Calculated properties

rhombohedral Sn₂SiC (112̄0) [R3m], 5.8 Å film; LDA; surface energy per unit area 0.84 J m-2
RuCoSi2 [P4/mmm], (110) surface, 8.1 Å film; WC (remark: doubtful: it includes the strain energy of another functional's geometry); surface energy per unit area 1.32 J m-2
hexagonal WAl₅ (101̄0) [P6₃22], 4.2 Å film; PET-OMat-S (machine-learned potential); surface energy per unit area 1.90 J m-2
rock-salt indium mononitride (001) [Fm3̄m], 18.6 Å film; LDA (remark: doubtful: it includes the strain energy of another functional's geometry); surface energy per unit area 1.10 J m-2
monoclinic CoFe (001) [P2/c], 3.4 Å film; r2SCAN (remark: doubtful: it includes the strain energy of another functional's geometry); surface energy per unit area 2.68 J m-2
monoclinic HfMoN₂O₂ (110) [C2/m], 11.2 Å film; PBEsol (remark: doubtful: the cells may differ in a second way, such as a distortion that only some of them made, so their differences needn't come from the stated change); surface energy per unit area 0.58 J m-2
trigonal tin(IV) oxide (0001) [P3₁21], 10.4 Å film; PBEsol; surface energy per unit area 0.60 J m-2
alpha-cristobalite silicon(IV) oxide (101) [P4₁2₁2], 8.0 Å film; non-SCC DFTB (tight binding); surface energy per unit area 1.12 J m-2; vs lab value: SiO2 (amorphous, fused silica): mean surface energy 0.3 J/m² (approximate, solid-vapour)
MoC [F-43m], (110) surface, 4.9 Å film; PET-MAD-S 1.6 (machine-learned potential); surface energy per unit area 1.63 J m-2
orthorhombic Sr₃As₄ (010) [Fdd2], 8.9 Å film; PBEsol; surface energy per unit area 0.55 J m-2
rhombohedral V₂CSi (112̄0) [R3̄m], 5.7 Å film; PBE (remark: doubtful: it includes the strain energy of another functional's geometry); surface energy per unit area 2.33 J m-2
rutile WO2 [P42/mnm], (110) surface, 10.5 Å film; r2SCAN; surface energy per unit area 1.96 J m-2